DFT (PBEsol) predicts that CdSSbTl in R3m, rhombohedral has a density of 6.345 g/cm³, a mean distance to the nearest neighbour of 2.672 Å, a lattice constant a of 4.455 Å, a lattice constant c of 21.49 Å and a mean distance from the Tl site to its 4 nearest neighbours of 2.742 Å.
PET-MAD-S 1.6 (machine-learned potential) predicts that Hg3SnSe2Br6 in C2/m has a bulk modulus of 22 GPa.
DFT (PBEsol) gives Al2Ga2N7Sc3 in R3m, rhombohedral a hole mass (harmonic mean over directions) of 0.664 m_e.
DFT-LDA predicts that NNiSSc in P4/mmm, tetragonal has a calculated band gap of 0.00 eV.
DFT-LDA predicts that CuMnRbTe2 in I-4m2, tetragonal (+2.4% [001] uniaxial strain, lateral dimensions fixed) has a largest spin moment on one atom of 4.013 μB.
r2SCAN meta-GGA gives Co4VGe in Pmc21 (remark: doubtful) a density of states within about 0.4 eV of the Fermi level of 0.670 states/eV per atom and a spin polarisation near the Fermi level of -28.75 %.
r2SCAN meta-GGA predicts that AlCo12Mo2W in P-6m2, hexagonal (remark: doubtful: it includes the strain energy of another functional's geometry) has a formation energy of 0.11 eV per atom.
PET-MAD-S 1.6 (machine-learned potential) gives SnCd4Se2Te3 in R3m an elastic constant C44 of 26.14 GPa, a Poisson's ratio (Hill average) of 0.300, a longitudinal speed of sound in a polycrystal of 3.498 km/s, a transverse speed of sound in a polycrystal of 1.870 km/s and an elastic Debye temperature of 208.0 K.
HSE06 hybrid DFT predicts that Si6V2W in C222, orthorhombic (uniaxial strain ∥ [001]: +2%) has a volume of 12.9 Å³ per atom.
PET-OMAD-S (machine-learned potential) predicts that AgCu3Te4Ti in I222, orthorhombic (-2.4% biaxial (001) strain at constant perpendicular cell length) has an energy relative to the unstrained cell of 11.32 meV/atom and a mean in-plane stress, positive in tension of -3.323 GPa.
rSCAN predicts that Al3CoMn2 in P4/mmm, tetragonal (-3% equibiaxial strain in (001)) has a density of states within about 0.2 eV of the Fermi level of 0.362 states/eV per atom, a spin polarisation near the Fermi level of -22.44 % and a largest spin moment on one atom of 2.602 μB.
HSE06 hybrid DFT gives iron monotelluride in I4/m, tetragonal a largest spin moment on one atom of 3.381 μB. Experimentally, FeTe (P4/nmm) has an ordered moment of 2.3 μB (for Fe, approximate).
optB88-vdW gives Al5HfNi2 in I4/mmm, tetragonal a volume of 14.8 Å³ per atom.
PET-OMat-S (machine-learned potential) gives Rh5Fe in P4/mmm (remark: not the ground state) a formation energy of -0.01 eV per atom.
PET-OMat-S (machine-learned potential) predicts that Br4Cs2I2Ti in Immm, orthorhombic has a volume of 41.0 Å³ per atom.
r2SCAN meta-GGA gives Br6RbV in F-43m, cubic (keeping the CsVBr6 lattice) an onset of strong absorption (10 per μm) of 1.050 eV, a reflectance at 589 nm of 5.359 %, a refractive index at 589 nm of 0.949, an extinction coefficient at 589 nm of 0.461, a refractive index at 193 nm of 1.489 and an extinction coefficient at 193 nm of 0.088.
HSE06 hybrid DFT gives RuYZn4 in F-43m, cubic a volume of 15.7 Å³ per atom.
DFT (PBEsol) predicts that Al2Cd3O6 in R3m, rhombohedral (keeping the Mg3Al2O6 lattice) has a calculated band gap of 0.43 eV.
r2SCAN meta-GGA predicts that caesium hexafluorouranate(V) in R-3, rhombohedral has a largest spin moment on one atom of 0.873 μB.
HSE06 hybrid DFT gives AgInMgTe3 in Cm, monoclinic a calculated smallest direct gap of 1.211 eV.
DFT (PBEsol) gives Be2Cd3STe4 in Cm, monoclinic a shear modulus (Hill average) of 21.56 GPa, a Young's modulus (Hill average) of 56.55 GPa, a Poisson's ratio (Hill average) of 0.312, a longitudinal speed of sound in a polycrystal of 3.761 km/s and a transverse speed of sound in a polycrystal of 1.968 km/s.
rVV10 gives C10F4N4S4 in P2_1/c, monoclinic (remark: doubtful) a hole mass (harmonic mean over directions) of 1.845 m_e.
DFT-LDA gives CdMgTe6Zn4 in P3m1, trigonal a formation energy of -0.33 eV per atom.
r2SCAN meta-GGA gives Rb2WClI2Br3 in Fmm2 a volume of 35.0 Å³ per atom.